Q: What does DFT (r2SCAN) give for tetragonal HfTiGe2Sb2 (P4mm, tetragonal)?
A: The mean Bader basin volume (Hf) is 14.7 Å³, the mean Bader basin volume (Ti) is 11.1 Å³, the mean Bader basin volume (Ge) is 19.6 Å³ and the mean Bader basin volume (Sb) is 26.8 Å³.

Q: What does DFT (r2SCAN) give for orthorhombic diiron silicide (Pnma, orthorhombic)?
A: The mean Bader basin volume (Fe) is 10.8 Å³ and the mean Bader basin volume (Si) is 12.7 Å³.

Q: What does DFT (r2SCAN) give for orthorhombic HoIrSi (Pnma, orthorhombic)?
A: The states at the Fermi level per eV per atom of its element (Ho 5d) is 0.37, the states at the Fermi level per eV per atom of its element (Ir 5d) is 0.29 and the states at the Fermi level per eV per atom of its element (Si 3p) is 0.21.

Task: estimate the DFT (r2SCAN) result for tetragonal Rh2IrGa3 (P4/mmm, tetragonal).
Answer: states at the Fermi level per eV per atom of its element (Rh 4d) 0.44, states at the Fermi level per eV per atom of its element (Ir 5d) 0.28, states at the Fermi level per eV per atom of its element (Ga 4s) 0.057 and states at the Fermi level per eV per atom of its element (Ga 4p) 0.12

Q: What does r2SCAN+U+rVV10 give for trigonal AgMn2I6 (P-31m, trigonal)?
A: The calculated whole band gap of the insulating spin is 2.62 eV.

Task: estimate the DFT (r2SCAN) result for Sc10Ge4N3 (I4/mmm).
Answer: interband ε2 (0.5 eV) 35, interband ε2 (0.75 eV) 20, interband ε2 (1 eV) 24, interband ε2 (1.25 eV) 25, interband ε2 (1.5 eV) 14 and interband ε2 (2 eV) 11

Task: estimate the r2SCAN+U+rVV10 result for tetragonal Fr2CrBr4 (I4/mmm, tetragonal).
Answer: spin polarisation of current 100 %

Q: What does r2SCAN+rVV10 give for C13H21Cl2FN2Pd (P-1)?
A: The mean Bader charge (N) is -1.00 e, the mean Bader charge (H) is 0.06 e, the mean Bader charge (Pd) is 0.62 e, the mean Bader charge (C) is 0.11 e, the mean Bader charge (Cl) is -0.28 e and the mean Bader charge (F) is -0.78 e.